Simulation summary

Within HSE06 on r²SCAN geometries, Si (Fd-3m) doped with 1.56 at.% substitutional V (7.7×10²⁰ cm⁻³) (periodic array of neutral dopants, at the undoped r2SCAN lattice, no spin-orbit coupling) (remark: not checked against measurements; its carriers are neither clearly free nor bound; the valence band edge is ill-defined) is found to have a Ē_d,maj − E_V of the lowest V d level in the CB of 1.43 eV, a low-energy edge of the first majority-spin vanadium d level in the conduction band, referenced to the valence band top of 1.43 eV, a top of the lowest majority-spin V d level in the conduction band above the valence band edge of 1.43 eV, a filling fraction of the lowest majority-spin V d level resonant with the conduction band of 0.0 % and a localisation on the V atom of the lowest majority-spin V d band in the conduction band of 56 %.